crystal	symmetry	system	theory	result
Al2B3P4Sb	R3m	-	SOGGA	volume 16.1 Å³/atom
Rh2In3	P-3m1	under uniaxial strain of -1.6% in the [0001] direction	HISS	lowest optical phonon at the zone centre (negative if imaginary) 108.6 cm⁻¹
Al6Si5	R-3c	on the lattice of Al6Ge5	PBEsol	lowest optical phonon at the zone centre (negative if imaginary) 67.70 cm⁻¹
magnesium cyanamide	R-3m	-	MS2	volume 10.8 Å³/atom